{"compound": "Sr2Ca2NiCo3", "space_group": "No. 6", "system": "2 + 2 superlattice", "method": "MACE-MPA-0 (machine-learned potential)", "volume [Å³/atom]": 25}
{"compound": "Y2H2ClI3", "space_group": "No. 156", "method": "rVV10", "formation energy [eV/atom]": -1.6}